Crystal & Space group & Method & Remark & Excess enthalpy over a mechanical mixture of Fm-3m SrSe and Fm-3m PbSe [meV atom⁻¹] \\
\hline
Sr3PbSe4 & Pm-3m & PBEsol & doubtful & 1.191 \\